Computed values

Compound  Symmetry  Case  Theory  Result  experiment
TaBeB  P-6m2  -  r²SCAN  crystal density 11.26 g cm⁻³; cohesive energy per atom 6.71 eV atom⁻¹; DOS(E_F) 0.06 per eV per atom  -
manganese silicide  Pm-3m  NM calculation  r²SCAN  crystal density 6.52 g cm⁻³; cohesive energy per atom 4.06 eV atom⁻¹; DOS(E_F) 0.898 per eV per atom  MnSi (P213): density 5.82 g/cm³
Cs2GeBr4  Cmcm  -  r²SCAN+rVV10  crystal density 4.07 g cm⁻³; E_hull (compound itself excluded from the hull) 13 meV/atom; cohesive energy per atom 3.11 eV atom⁻¹  -
Y2CoRuGa  Imm2  -  r²SCAN  crystal density 6.95 g cm⁻³; E_hull (compound itself excluded from the hull) 50 meV/atom; cohesive energy per atom 4.83 eV atom⁻¹; DOS(E_F) 0.64 per eV per atom  -